Simulation summary

compound & symmetry & functional & GGA-PBE inversion energy Δ_inv (negative for inverted band order) [eV] \\
\hline
TlIrBr₆ & R-3 & PBE with spin-orbit coupling & -0.07 \\
CaIn2As2 & R-3m & PBE with spin-orbit coupling & -0.29 \\